DFT results

Formula & Symmetry & System & Functional & Remark & Isotropic part of the ²⁵Mg hyperfine tensor [MHz] & ²⁵Mg axial hyperfine parameter b (A∥ = a + 2b) [MHz] \\
\hline
rock-salt magnesia & - & vacancy–Al complex (VMg–AlMg), charge 0, spin 1/2, about Cs symmetry, nucleus: Mg with 6 O at 2.03 to 2.15 Å, 2.15 Å from the atom with the most spin, mean of 2 alike & PBEsol on HSE06 geometries & HSE06, which gave the structure, may spread the hole too far; its structure isn't quite that of the measured centre; the isotropic part lacks core polarization & 1.90 & -0.11 \\
cubic BN (boron nitride) & F$\bar{4}$3m, No. 216 & vacancy–Mg complex (VN–MgB), charge +1, spin 1/2, about C3v symmetry, nucleus: Mg with 3 N at 1.91 Å, part of the defect, 2.48 Å from the atom with the most spin & HSE06 hybrid DFT & the isotropic part lacks core polarization & -48.7 & -5.16 \\